Calculated properties

Task: estimate the r²SCAN result for CaBiRuO6 [P-31c, #163] (temp. 600 K).
Answer: median group velocity of heat-carrying phonons along the direction of highest thermal conductivity 2.2 km/s and median lifetime of heat-carrying phonons along the direction of highest thermal conductivity 6.3 ps

Task: estimate the r²SCAN+U+rVV10 result for VOCl [Pmmn, #59] (temp. 300 K).
Answer: median group velocity of heat-carrying phonons along the direction of highest thermal conductivity 3.0 km/s and median lifetime of heat-carrying phonons along the direction of highest thermal conductivity 9.1 ps

Q: What does r²SCAN+rVV10 give for K2NaAlP2 [Ibam] (at 300 K)?
A: The median vg of heat-carrying phonons along the direction of lowest κ is 1.8 km/s and the median lifetime of heat-carrying phonons along the direction of lowest thermal conductivity is 9.8 ps.

Task: estimate the r²SCAN result for CaFeAsF [P4/nmm] (at 300 K).
Answer: median group velocity of heat-carrying phonons along the direction of highest thermal conductivity 1.8 km/s and median lifetime of heat-carrying phonons along the direction of highest thermal conductivity 7.0 ps

Q: What does r²SCAN give for YWN3 [Ama2, #40] (temp. 300 K)?
A: The median vg of heat-carrying phonons along the direction of lowest κ is 2.0 km/s and the median lifetime of heat-carrying phonons along the direction of lowest thermal conductivity is 12 ps.

Q: What does r²SCAN give for ZnSiP [C2/m, #12] (temp. 600 K)?
A: The median vg of heat-carrying phonons along the direction of lowest κ is 1.6 km/s and the median lifetime of heat-carrying phonons along the direction of lowest thermal conductivity is 6.4 ps.

Task: estimate the r²SCAN+U result for PbCrO(BO3) [Pnma] (at 300 K).
Answer: median group velocity of heat-carrying phonons along the direction of highest thermal conductivity 2.1 km/s and median lifetime of heat-carrying phonons along the direction of highest thermal conductivity 41 ps

Task: estimate the r²SCAN result for YBi2O4Br [P4/mmm, #123] (temp. 600 K).
Answer: median vg of heat-carrying phonons along the direction of lowest κ 1.7 km/s and median lifetime of heat-carrying phonons along the direction of lowest thermal conductivity 18 ps